{"formula": "SrMgP2O7", "sg": "C2", "xc": "PBEsol", "shear modulus (VRH average) [GPa]": 46.43, "Hill-averaged Young's modulus [GPa]": 120.2, "maximum zone-centre phonon frequency ω_max of the modelled cell [cm⁻¹]": 1104, "mixing energy relative to Sr2P2O7 and Mg2P2O7 in the C2/m structure [meV per atom]": 13.13, "ν_H": 0.294, "speed of sound (longitudinal, polycrystalline) [km/s]": 6.710}
{"formula": "Cr3W3Pt2", "sg": "R32", "xc": "SevenNet-0 (machine-learned potential)", "shear modulus (VRH average) [GPa]": 51.29, "Hill-averaged Young's modulus [GPa]": 144.6, "maximum zone-centre phonon frequency ω_max of the modelled cell [cm⁻¹]": 263.9, "mixing energy relative to Cr3Pt and W3Pt in the Pm-3n structure [meV per atom]": 7.447, "ν_H": 0.410, "speed of sound (longitudinal, polycrystalline) [km/s]": 4.637}
{"formula": "monoclinic SrLiBiTe3", "sg": "P21/m", "xc": "MACE-MPA-0 (machine-learned potential)", "shear modulus (VRH average) [GPa]": 15.14, "Hill-averaged Young's modulus [GPa]": 38.60, "maximum zone-centre phonon frequency ω_max of the modelled cell [cm⁻¹]": 327.1, "ν_H": 0.275, "speed of sound (longitudinal, polycrystalline) [km/s]": 2.938, "transverse acoustic velocity v_T in polycrystalline form [km/s]": 1.637}
{"formula": "trigonal NaRhS2", "sg": "P-3m1", "xc": "MACE-MPA-0 (machine-learned potential)", "shear modulus (VRH average) [GPa]": 22.94, "Hill-averaged Young's modulus [GPa]": 58.92, "C11 [GPa]": 112.8, "C12 [GPa]": 29.42, "C13 [GPa]": 21.11, "C33 [GPa]": 61.05}
{"formula": "rhombohedral K3Ag3SbAs", "sg": "R3m", "xc": "PBEsol", "shear modulus (VRH average) [GPa]": 11.07, "Hill-averaged Young's modulus [GPa]": 28.81, "mixing energy relative to K3Ag3Sb2 and K3Ag3As2 in the R-3m structure [meV per atom]": 3.973, "ν_H": 0.302, "speed of sound (longitudinal, polycrystalline) [km/s]": 2.892, "transverse acoustic velocity v_T in polycrystalline form [km/s]": 1.541}
{"formula": "orthorhombic MnCr2TaO8", "sg": "Cmmm", "xc": "PET-OMat-S (machine-learned potential)", "remark": "not the ground state", "shear modulus (VRH average) [GPa]": 76.20, "Hill-averaged Young's modulus [GPa]": 200.4, "ν_H": 0.315, "speed of sound (longitudinal, polycrystalline) [km/s]": 6.817, "transverse acoustic velocity v_T in polycrystalline form [km/s]": 3.541, "Debye temperature from elastic constants [K]": 536.2}
{"formula": "trigonal Ca2Au6Sb", "sg": "P-3m1", "xc": "SevenNet-l3i5 (machine-learned potential)", "shear modulus (VRH average) [GPa]": 10.66, "Hill-averaged Young's modulus [GPa]": 30.48, "C11 [GPa]": 82.45, "C12 [GPa]": 61.73, "C13 [GPa]": 67.77, "C33 [GPa]": 101.0}
{"formula": "tetragonal Fe2Co3Pt5", "sg": "P4/mmm", "xc": "PET-OMat-S (machine-learned potential)", "shear modulus (VRH average) [GPa]": 92.11, "Hill-averaged Young's modulus [GPa]": 233.5, "C11 [GPa]": 343.7, "C12 [GPa]": 42.26, "C13 [GPa]": 122.1, "C33 [GPa]": 247.7}